DFT results

Y<sub>5</sub>C [P6<sub>3</sub>/mmc] / DFT-r2SCAN / D<sub>calc</sub> 4.42 g cm⁻³ / ΔE vs. competing phases 21 meV atom⁻¹ / cohesive energy 4.89 eV/atom / electronic density of states at the Fermi level N(E<sub>F</sub>) 0.37 per eV per atom
Gd3Nb4O3 [Cm] / DFT-r2SCAN / heat of formation -1.8 eV/atom
CuNbCO5 [P-1] / r2SCAN+rVV10 / D<sub>calc</sub> 4.79 g cm⁻³ / ΔE vs. competing phases 69 meV atom⁻¹ / cohesive energy 5.96 eV/atom
Co<sub>3</sub>PdCu<sub>4</sub>Be<sub>2</sub> [P4/mmm] / DFT-r2SCAN / heat of formation 0.0 eV/atom
CaTa<sub>2</sub>Ni<sub>4</sub> [P4/mmm] / DFT-r2SCAN (remark: the magnetic order is undecided) / net spin moment 0.0 μB per atom
CaGa<sub>2</sub>WTe<sub>6</sub> [P-1] / DFT-r2SCAN / heat of formation -0.6 eV/atom
LiReO<sub>4</sub> [I-43m] / DFT-r2SCAN / heat of formation -2.0 eV/atom; vs lab value: LiReO4 (phase not stated): formation enthalpy = -1060.4 kJ/mol (298.15 K)
La<sub>4</sub>Zn<sub>5</sub>P [Pmmn] / DFT-r2SCAN / D<sub>calc</sub> 6.01 g cm⁻³ / ΔE vs. competing phases 38 meV atom⁻¹ / cohesive energy 3.28 eV/atom / electronic density of states at the Fermi level N(E<sub>F</sub>) 0.83 per eV per atom
SrBiCoSbO6 [Pc] / r2SCAN+U / volume 13 Å3/atom
SrCo<sub>3</sub>(P<sub>2</sub>O<sub>7</sub>)<sub>2</sub> [P2<sub>1</sub>/c] / r2SCAN+U / net spin moment 0.0 μB per atom
Mn<sub>3</sub>Cu<sub>4</sub>Si [P-6m2] / DFT-r2SCAN / shear modulus 50 GPa / Young's modulus 131 GPa
Cu2MgZrS4 [I-4] / DFT-HSE06 / calculated minimum direct energy gap 2.85 eV
ScTiMn<sub>4</sub> [R3m], (02-21) slab / DFT-r2SCAN / E<sub>surf</sub> 1.7 J m⁻²
Ba<sub>2</sub>Ca<sub>2</sub>Sb<sub>2</sub>O [I4/mmm] / SCAN / D<sub>calc</sub> 4.81 g cm⁻³
Cs<sub>2</sub>Cd<sub>3</sub>S<sub>6</sub> [C2/c], (31-1) slab / r2SCAN+rVV10 / E<sub>surf</sub> 0.3 J m⁻²
V<sub>2</sub>O [C2/m] / DFT-r2SCAN / volume 11 Å3/atom